DFT results

With HSE06, we obtain for platinum tin selenide (Pt7Sn3Se12) (P3m1, trigonal) a formation energy of -0.53 eV/atom.

Calculations on CaCuZn (P-6m2) (no spin) with r2SCAN yield a formation energy of -0.19 eV/atom.

Calculations on rubidium bromide (RbBr2) (C2/m, monoclinic) with r²SCAN+rVV10 yield a formation energy of -1.32 eV/atom.

With r2SCAN, we obtain for Re4Tc intermetallic (P63/mmc, hexagonal) a formation energy of 0.01 eV/atom.

Calculations on ordered Zr0.5Ti0.5O2 (Pnc2, orthorhombic) with r2SCAN yield a formation energy of -3.50 eV/atom. Experiment gives ZrTiO4 (Pbcn) a formation enthalpy of -2024.1 kJ/mol (298 K).

Calculations on tetragonal rubidium hexabromotellurate with r²SCAN+rVV10 yield a formation energy of -1.19 eV/atom.

Calculations on TlIrBr6 (R-3) with rev-vdW-DF2 yield a formation energy of -0.32 eV/atom.

Calculations on sodium dithiophosphate (Na3PO2S2) (C2, monoclinic) with r²SCAN+rVV10 yield a formation energy of -1.69 eV/atom.

With r²SCAN+rVV10, we obtain for LaYBi2 intermetallic (R-3m, rhombohedral) a formation energy of -1.22 eV/atom.

With r2SCAN, we obtain for cobalt scandium iodide (CoSc7I12) (R-3, rhombohedral) a formation energy of -1.26 eV/atom.

With r2SCAN, we obtain for cerium iridium antimonide (CeIrSb) (P3m1, trigonal) a formation energy of -0.88 eV/atom.

With r²SCAN+rVV10, we obtain for potassium sodium barium antimonide (K2Na2BaSb2) (R-3m, rhombohedral) a formation energy of -0.77 eV/atom.

Calculations on ScZrMoAl3 (R-3m) with PBEsol yield a formation energy of -0.42 eV/atom.

With r²SCAN+D4, we obtain for ScPS4 (P4/nbm) a formation energy of -0.93 eV/atom.

With PBEsol, we obtain for tin tantalum sulfide (SnTaS2) (P63/mmc, hexagonal) a formation energy of -0.94 eV/atom.

With HSE06, we obtain for CsClF2 (R-3m) a formation energy of -1.70 eV/atom.

With PBE, we obtain for zirconium silicon telluride (ZrSiTe) (P4/nmm, tetragonal) a formation energy of -0.81 eV/atom.

With r2SCAN, we obtain for barium magnesium silicide (BaMg2Si2) (I4/mmm, tetragonal) a formation energy of -0.40 eV/atom.

Calculations on CdGaPS (R3m, rhombohedral) with r2SCAN yield a formation energy of -0.63 eV/atom.

With r2SCAN, we obtain for Sr3PbS4 (I4/mmm) a formation energy of -2.02 eV/atom.

With r²SCAN+rVV10, we obtain for Nb2CS2 (R-3m) a formation energy of -1.02 eV/atom.

Calculations on YCd2SbO6 (R3, rhombohedral) with HSE06 yield a formation energy of -1.91 eV/atom.

With r2SCAN, we obtain for Ca3La2Zn5Se4 (R-3m) a formation energy of -1.44 eV/atom.

With r²SCAN+rVV10, we obtain for SrAgI (P-3m1) a formation energy of -1.02 eV/atom.

With r2SCAN, we obtain for LiNbOF4 (C2, monoclinic) a formation energy of -3.27 eV/atom.

With rev-vdW-DF2, we obtain for SbAsTe3 (P-3m1, trigonal) a formation energy of -0.04 eV/atom.

Calculations on calcium silver antimonide (CaAgSb) (Pnma, orthorhombic) with r2SCAN yield a formation energy of -0.80 eV/atom.

With r2SCAN, we obtain for potassium lithium lead telluride (KLiPb2Te3) (R3m, rhombohedral) a formation energy of -0.81 eV/atom.

With HSE06, we obtain for spinel cadmium gallate (Fd-3m, cubic) a formation energy of -1.72 eV/atom. Measurements on it find a formation enthalpy of -324.1 kcal/mol, or -2.008 eV/atom (298 K).

With r²SCAN+rVV10, we obtain for LaAs2O4I (Amm2, orthorhombic) a formation energy of -1.96 eV/atom.

Calculations on LaBN2 (P21) with r2SCAN yield a formation energy of -1.52 eV/atom.

Calculations on sodium hexafluorophosphate (NaPF6) (Fm-3m, cubic) with r2SCAN yield a formation energy of -2.95 eV/atom.